First-principles data

Within HSE06 ΔSCF on r²SCAN+rVV10 geometries, an F atom (bonded to Ti of the surface; F-surface Ti 1.81 Å) of reacted NF3 (split into NO (with O from the slab, with no bond to the surface) and 3 × F (on Ti)) on clean anatase TiO2(101) surface (surface coverage 0.86 nm⁻²) (remark: its lab check passed, but had no case like this; other products may be lower) is found to have a F 1s core-level binding energy (CLBE, from the surface's pre-adsorption vacuum level, aligned to one measured peak) of 689.53 eV.
A Hf atom (bonded to 4 N, and to 2 Ru of the surface) of intact adsorbed Hf(NEt2)4 on bare Ru(0001) (coverage 0.63 per nm²) was studied in r²SCAN ΔSCF on r²SCAN+rVV10 geometries (remark: its lab check passed, but had no case like this; its calibration, in a metal, may not carry over; less sure for a transition metal in a compound), where its Hf 4f7/2 core-level binding energy relative to E_F (calibrated against one experimental peak) equals 15.30 eV.
Within transition-state theory on HSE06//r²SCAN+rVV10, Al_1/α-Al2O3(0001) (adatom on the bare support) (remark: the same calculation in r2SCAN+rVV10 missed its lab check on barriers; the prefactor is assumed, and may be tenfold off) is found to have a hopping rate per path in the easiest direction at 25 °C of 0.096 s⁻¹, a hopping rate per path in the easiest direction at 100 °C of 72 s⁻¹, a hopping rate per path in the easiest direction at 250 °C of 150000 s⁻¹ and a hopping rate per path in the easiest direction at 400 °C of 1.1e+07 s⁻¹.
H interstitial defect in a-In-Ga-Sn-Zn-O (In:Ga:Sn:Zn = 2:1:1:2 at.) (S4 (145-atom structural model)) was studied in DFT-r2SCAN (remark: a learned potential made the glass; not checked against measurements), where its mean relative energy of all O-site configurations vs. the lowest-energy structure found, charge +1 equals 0.99 eV and its root-mean-square deviation of the site energy from its mean over all O sites, q = +1 equals 0.44 eV.